According to r²SCAN, an O atom (bonded to 2 In and 1 Ga; 2.95 Å from the defect) at an O vacancy (charge 0; the missing O was bonded to 1 In and 2 Ga; nearest metals Ga at 1.5 Å, In at 1.5 Å, Ga at 2.5 Å, Ga at 3.3 Å and In at 3.4 Å) in amorphous indium gallium oxide with an atomic In:Ga ratio of 1:2 (remark: not checked against measurements; a learned potential made the glass; with the core hole its sign may differ) has an initial-state O 1s binding-energy shift (relative to its element's mean in the defect-free film) of -0.40 eV and an initial-state O 1s binding-energy shift (relative to the same atom without the defect) of -0.10 eV.